Bi4As3Se (Pm) by r²SCAN+rVV10 => Bi 6s contribution to N(EF) in states per eV per Bi atom 0.012, Bi 6p contribution to N(EF) in states per eV per Bi atom 0.51, As 4s contribution to N(EF) in states per eV per As atom 0.062, As 4p contribution to N(EF) in states per eV per As atom 0.10, Se 4p contribution to N(EF) in states per eV per Se atom 0.16